Computed values

At the HSE06 hybrid DFT level, KLiTe [#129] shows a calculated bandgap energy of 3.28 eV.